First-principles data

## ZnFeF5 (space group P21/c, no. 14)
HSE06 results
calculated band gap: 4.85 eV

## Tl2BaUCl8 (space group Pmmm, no. 47)
r²SCAN+rVV10 results
calculated band gap: 0.83 eV

## ScNiRuIn (space group F-43m, no. 216)
HSE06 results
calculated band gap: 0.00 eV

## TlTbCdCl6 (space group P-31c, no. 163)
HSE06 results
remark: 4f levels left out
calculated band gap: 4.65 eV

## Rb3KPd2As2 (space group Pm, no. 6)
HSE06 results
calculated band gap: 0.00 eV

## ScRuH3 (space group Cmc21, no. 36)
HSE06 results
calculated band gap: 1.54 eV

## Na2CuSnSe4 (space group I-4, no. 82)
HSE06 results
calculated band gap: 0.96 eV

## K2Li2NpO4 (space group C2/m)
r2SCAN results
calculated band gap: 1.54 eV

## Prussian blue analogue K2NiFe(CN)6
HSE06 results
calculated band gap: 5.11 eV

## CsH4I3 (space group C2/m, no. 12)
r²SCAN+rVV10 results
calculated band gap: 1.81 eV

## C14H12ClN3OS (space group P-1)
HSE06 results
calculated band gap: 3.34 eV

## Y3MnFe8 (space group R3m, no. 160)
HSE06 results
calculated band gap: 0.00 eV

## filled skutterudite SrRu4P12
HSE06 results
calculated band gap: 0.00 eV

## KIn2PuI6 (space group R3, no. 146)
HSE06 results
calculated band gap: 1.96 eV

## RhPd15Bi4 (space group P4/mmm)
r2SCAN results
calculated band gap: 0.00 eV

## Co3MnSe4 (space group P-43m)
r2SCAN results
calculated band gap: 0.26 eV

## CoPd5P (space group P4/mmm, no. 123)
HSE06 results
calculated band gap: 0.00 eV

## Co3TeO8 (space group P63mc, no. 186)
HSE06 results
calculated band gap: 1.58 eV

## ZrIrPdGa (space group I-4m2)
r2SCAN results
calculated band gap: 0.00 eV

## In2TeSe2 (space group C2/m)
HSE06 results
calculated band gap: 0.88 eV

## Na4U3MoN8 (space group R-3m, no. 166)
HSE06 results
calculated band gap: 1.49 eV

## La2RuC (space group Immm, no. 71)
HSE06 results
calculated band gap: 0.00 eV

## K4ThPu3Se8 (space group R-3m, no. 166)
r²SCAN+rVV10 results
calculated band gap: 0.00 eV

## K2Zn3SnAs4 (space group Cm, no. 8)
r²SCAN+rVV10 results
calculated band gap: 0.00 eV